Formula; Space group; Case; Method; Result
CaB₂O(OH)₆·2H₂O; P1̄, No. 2; (011) facet, H termination above H; r2SCAN+rVV10; surface energy σ 0.4 J/m²
BaCuO₂(O₂); P1̄, No. 2; (001) facet, O termination above BaO; DFT-r2SCAN; O magnetic moment (topmost sites, within atomic spheres) 0.36 μB